MoRbBr6 (space group No. 166) | HSEsol | net moment 0.12 μB/atom